{"formula": "the gas-phase dissociative electron attachment e⁻ + RhCp(CO)(OH2) → RhCp(OH2)⁻ (as loosely held pieces) + CO", "xc": "PBE0-D3(BJ)//ωB97X-D3(BJ)", "remark": "not checked against measurements", "minimum energy thermochemically required for the reaction at 0 K [eV]": 1.72}
{"formula": "gas-phase EI fragmentation TaOF3 + e⁻ → [TaOF2]⁺ + F + 2e⁻", "xc": "PBE0-D3(BJ)//ωB97X-D3(BJ)", "remark": "not checked against measurements", "minimum energy thermochemically required for the reaction at 0 K [eV]": 15.41}
{"formula": "gas-phase negative ion formation via e⁻ + TiF3(NH2) → TiF2(NH2)⁻ + F", "xc": "r²SCAN-D4//ωB97X-D3(BJ)", "remark": "not checked against measurements; a ground state's spin is unsure", "minimum energy thermochemically required for the reaction at 0 K [eV]": 5.61}
{"formula": "AlBr3⁻ formation through loss of neutral CO in DEA to gaseous AlBr3(CO)", "xc": "B2GP-PLYP-D3(BJ)//ωB97X-D3(BJ)", "remark": "not checked against measurements", "minimum energy thermochemically required for the reaction at 0 K [eV]": -1.02}
{"formula": "the gas-phase ion-pair formation e⁻ + SeMe(iPr) → Se(iPr)⁻ + CH3⁺ + e⁻", "xc": "r²SCAN-D4//ωB97X-D3(BJ)", "remark": "not checked against measurements", "minimum energy thermochemically required for the reaction at 0 K [eV]": 10.79}
{"formula": "gas-phase dissociative ionization e⁻ + RuCp2 → RuCp + Cp⁺ + 2 e⁻", "xc": "ωB97M-V//ωB97X-D3(BJ)", "remark": "not checked against measurements", "minimum energy thermochemically required for the reaction at 0 K [eV]": 14.17}
{"formula": "the gas-phase dissociative ionization e⁻ + SiCl3(NHtBu) → SiCl3 + NHtBu⁺ (rearranged) + 2 e⁻", "xc": "ωB97M-V//ωB97X-D3(BJ)", "remark": "not checked against measurements", "minimum energy thermochemically required for the reaction at 0 K [eV]": 9.47}
{"formula": "the gas-phase dissociative electron attachment e⁻ + SiH3Cl → SiH3 + Cl⁻", "xc": "B2GP-PLYP-D3(BJ)//ωB97X-D3(BJ)", "remark": "not checked against measurements", "minimum energy thermochemically required for the reaction at 0 K [eV]": 1.07}
{"formula": "gas-phase EI fragmentation BFBr2 + e⁻ → [BBr2]⁺ + F + 2e⁻", "xc": "CCSD(T)//ωB97X-D3(BJ)", "remark": "not checked against measurements", "minimum energy thermochemically required for the reaction at 0 K [eV]": 14.12}
{"formula": "gas-phase dissociative ionization e⁻ + SiH3(nPr) → SiH3 + nPr⁺ (rearranged) + 2 e⁻", "xc": "PBE0-D3(BJ)//ωB97X-D3(BJ)", "remark": "not checked against measurements", "minimum energy thermochemically required for the reaction at 0 K [eV]": 10.65}
{"formula": "InH⁻ formation through loss of neutral NH3 in DEA to gaseous InH(NH3)", "xc": "B2GP-PLYP-D3(BJ)//ωB97X-D3(BJ)", "remark": "not checked against measurements", "minimum energy thermochemically required for the reaction at 0 K [eV]": 0.13}
{"formula": "gas-phase dissociative ionization e⁻ + SiI(OMe)3 → Si(OMe)3⁺ + I + 2 e⁻", "xc": "ωB97M-V//ωB97X-D3(BJ)", "remark": "not checked against measurements", "minimum energy thermochemically required for the reaction at 0 K [eV]": 9.57}
{"formula": "gas-phase dissociative ionization e⁻ + Ir(EtCp)(cod) → Ir(cod) + EtCp⁺ + 2 e⁻", "case": "cod: 1,5-cyclooctadiene", "xc": "B2GP-PLYP-D3(BJ)//ωB97X-D3(BJ)", "remark": "not checked against measurements; a ground state's spin is unsure", "minimum energy thermochemically required for the reaction at 0 K [eV]": 13.11}
{"formula": "the gas-phase dissociative electron attachment e⁻ + SnH3(OH) → SnH3 + OH⁻", "xc": "ωB97M-V//ωB97X-D3(BJ)", "remark": "not checked against measurements", "minimum energy thermochemically required for the reaction at 0 K [eV]": 2.12}
{"formula": "the gas-phase dissociative electron attachment e⁻ + IrCl3(NH2) → IrCl3 + NH2⁻", "xc": "B2GP-PLYP-D3(BJ)//ωB97X-D3(BJ)", "remark": "not checked against measurements; spin-contaminated", "minimum energy thermochemically required for the reaction at 0 K [eV]": 1.88}
{"formula": "reaction Ir(SiH3)(CO)3(g) + e⁻ → Ir(CO)3(g) + SiH3⁺(g) + 2e⁻", "xc": "r²SCAN-D4//ωB97X-D3(BJ)", "remark": "not checked against measurements", "minimum energy thermochemically required for the reaction at 0 K [eV]": 11.29}
{"formula": "gas-phase dissociative ionization e⁻ + Sn(hmds)2 → Sn(hmds)⁺ + hmds + 2 e⁻", "case": "hmds: bis(trimethylsilyl)amido", "xc": "PBE0-D3(BJ)//ωB97X-D3(BJ)", "remark": "not checked against measurements", "minimum energy thermochemically required for the reaction at 0 K [eV]": 8.97}
{"formula": "gas-phase dissociative electron attachment e⁻ + BMe2(O2CH) → BMe2⁻ + O2CH", "xc": "CCSD(T)//ωB97X-D3(BJ)", "remark": "not checked against measurements", "minimum energy thermochemically required for the reaction at 0 K [eV]": 5.65}
{"formula": "gas-phase EI fragmentation CoI2 + e⁻ → [CoI]⁺ + I + 2e⁻", "xc": "B2GP-PLYP-D3(BJ)//ωB97X-D3(BJ)", "remark": "not checked against measurements; includes a large, rough spin-orbit shift", "minimum energy thermochemically required for the reaction at 0 K [eV]": 11.22}
{"formula": "e + Co(SiCl3) → Co+ + SiCl3- + e (ion-pair production, gas phase)", "xc": "PBE0-D3(BJ)//ωB97X-D3(BJ)", "remark": "not checked against measurements", "minimum energy thermochemically required for the reaction at 0 K [eV]": 7.42}
{"formula": "gas-phase EI fragmentation RhOI2 + e⁻ → [RhOI]⁺ + I + 2e⁻", "xc": "r²SCAN-D4//ωB97X-D3(BJ)", "remark": "not checked against measurements; includes a large, rough spin-orbit shift; a ground state's spin is unsure", "minimum energy thermochemically required for the reaction at 0 K [eV]": 11.21}
{"formula": "the gas-phase dissociative electron attachment e⁻ + InClBr2 → InBr2⁻ + Cl", "xc": "r²SCAN-D4//ωB97X-D3(BJ)", "remark": "not checked against measurements", "minimum energy thermochemically required for the reaction at 0 K [eV]": 0.38}
{"formula": "gas-phase EI fragmentation AlH(OH2) + e⁻ → [Al(OH2)]⁺ + H + 2e⁻", "xc": "CCSD(T)//ωB97X-D3(BJ)", "remark": "not checked against measurements; a structure keeps a stray imaginary mode", "minimum energy thermochemically required for the reaction at 0 K [eV]": 8.20}
{"formula": "the gas-phase dissociative electron attachment e⁻ + CH2=CMeCOOMe → CH3C(CH2)CO + OCH3⁻", "case": "parent molecule: methyl methacrylate", "xc": "r²SCAN-D4//ωB97X-D3(BJ)", "remark": "not checked against measurements", "minimum energy thermochemically required for the reaction at 0 K [eV]": 2.57}